{"formula": "Tl5AsS4Cl2", "sg": "Amm2", "xc": "r2SCAN+rVV10", "a-axis hole mass mh,a [mₑ]": 0.47, "hole eff. mass (b direction) [mₑ]": 0.83, "m*h,∥c [mₑ]": 1.1}
{"formula": "Ca-Au-Zn compound Ca2Au3Zn2", "sg": "#12", "xc": "r2SCAN", "interband imaginary permittivity ε″ at 3 eV": 5.0, "interband imaginary permittivity ε″ at 5 eV": 5.0}
{"formula": "lead squarate (PbC4O4)", "sg": "#141", "xc": "r2SCAN", "energy separation between the two highest valence bands [eV]": 0.00}
{"formula": "LaInSb2", "sg": "P4/mmm", "xc": "r2SCAN+rVV10", "intraband plasma frequency [eV]": 6.91, "root-mean-square Fermi velocity [×10⁵ m/s]": 9.74, "product of electrical resistivity ρ and carrier mean free path λ [×10⁻¹⁶ Ω m²]": 10.6, "lowest plasma frequency ωp [eV]": 5.37, "plasma frequency along the direction where it is highest [eV]": 7.56, "resistivity scaling figure of merit ρλ for the best axis [×10⁻¹⁶ Ω m²]": 8.98}
{"formula": "Ti-Fe-Ga compound Ti2Fe4Ga3", "sg": "#164", "xc": "r2SCAN", "mean net atomic charge of Ti from Bader analysis [e]": 1.22, "mean net atomic charge of Fe from Bader analysis [e]": -0.43, "mean net atomic charge of Ga from Bader analysis [e]": -0.25}
{"formula": "VGd4O4Se4", "sg": "#12", "xc": "r2SCAN shifted to the HSE06 gap", "calculated absorption edge offset above Eg [eV]": 0.08, "direct absorption onset at α = 10 μm⁻¹ [eV]": 2.75, "absorption coefficient at 589 nm from direct transitions [per μm]": 7.5, "limiting efficiency of a 0.5-micrometre-thick solar cell based on the direct absorption spectrum [%]": 23.1}
{"formula": "hafnium zirconium nitride HfZr4N", "sg": "#15", "xc": "r2SCAN", "DOS(EF) [per eV per atom]": 0.62}
{"formula": "ordered Cu2Sn0.5Ge0.5", "sg": "#63", "xc": "r2SCAN", "intraband plasma frequency [eV]": 6.54, "root-mean-square Fermi velocity [×10⁵ m/s]": 8.69, "product of electrical resistivity ρ and carrier mean free path λ [×10⁻¹⁶ Ω m²]": 10.5, "lowest plasma frequency ωp [eV]": 5.44, "plasma frequency along the direction where it is highest [eV]": 7.33, "resistivity scaling figure of merit ρλ for the best axis [×10⁻¹⁶ Ω m²]": 8.80}
{"formula": "Sr-Ir-In compound Sr6IrIn2", "sg": "#14", "xc": "r2SCAN", "N_4d(EF) of Sr in states/(eV·Sr atom)": 0.35, "N_5d(EF) of Ir in states/(eV·Ir atom)": 0.18, "N_5s(EF) of In in states/(eV·In atom)": 0.017, "N_5p(EF) of In in states/(eV·In atom)": 0.98}
{"formula": "calcium nickel silver boride CaNi3AgB", "sg": "#191", "xc": "r2SCAN", "CIELAB lightness L*": 80, "redness (a*)": -2, "CIELAB yellow-blue coordinate b*": 2, "C* (CIELAB color)": 2}
{"formula": "Sr3Mg2Sb4", "sg": "C2/m", "xc": "r2SCAN+rVV10", "opaque-surface solar absorptance α_sol [%]": 68, "luminous transmittance of a 10 nm thick film [%]": 46, "energy width ΔE of the hyperbolic window [eV]": 0.09, "average interband dielectric loss factor ε″ over the 800–2500 nm band": 1.1}
{"formula": "Au5ZnGa", "sg": "Cmcm", "xc": "r2SCAN", "average QTAIM atomic volume of Au [Å3]": 19.4, "average QTAIM atomic volume of Zn [Å3]": 11.4, "average QTAIM atomic volume of Ga [Å3]": 12.9}